First-principles data

- (0001) face of alpha-phase Al₂O₃, fluorinated to 15.3 bridging F per nm², surface Al atom (bonded to 2 F and 3 O, and to N of the adsorbate; 0.8 Å below the adsorbate-free surface's top heavy atom; one of 2 alike) beside reacted NH (turned into FHN (with F from the slab, on Al)), θ = 0.73 nm⁻²: r²SCAN ΔSCF on r²SCAN+rVV10 geometries (remark: its lab check passed, but had no case like this; other products may be lower) Al 2p3/2 core-level shift with respect to the substrate line -0.15 eV, initial-state contribution to the Al 2p3/2 core-level shift relative to the substrate peak -0.41 eV, final-state term of ΔE_B(Al 2p3/2) relative to the substrate peak 0.26 eV